Simulation summary

## Fe2Ba2OSe2F2(100) slab in I4/mmm, no. 139, film 8.2 angstroms in thickness
HSE06 results
net moment: 0.84 μB per atom

## Al4Ni3Ru2Ti(110) slab in P4mm, no. 99, film 8.4 angstroms in thickness
HSE12s results
calculated band gap: 0.00 eV